Relaxed structures from a DFT study of a free-standing (100) film of 2 cation layers cut from polar orthorhombic (Pca21) ZrO2; polar axis c, with 2 H2O taken up on each face per 26 Å² cell

They can include metastable forms, forms that only their symmetry keeps from distorting, and reference structures, such as a clean host or a free molecule. Many lattices were held, and may come from another functional. Learned potentials proposed many of the starting structures, and made any amorphous part.

A film (8 H, 12 O and 4 Zr atoms), relaxed in r2SCAN+rVV10:
24
Lattice="5.0622 0 0 0 5.0847 0 0 0 22" pbc="T T F"
H 0.835 3.519 7.022
O 0.352 3.659 7.84
H 2.291 1.766 8.093
H 3.665 4.382 8.219
H 0.311 0.573 8.323
O 3.018 4.981 8.639
O 2.659 2.429 8.689
O 0.478 0.73 9.266
Zr 1.368 3.802 9.649
Zr 3.696 1.271 10.141
O 4.696 3.167 10.544
O 2.294 0.007 11.103
O 2.335 2.529 11.337
O 4.683 0.6 11.94
Zr 3.646 3.836 12.374
Zr 1.404 1.236 12.744
O 0.37 3.171 13.292
H 1.117 3.8 13.475
O 2.384 4.831 13.639
O 2.974 2.322 13.894
H 4.281 1.409 14.474
H 2.653 2.875 14.614
O 0.099 0.977 14.674
H 4.984 0.081 14.978
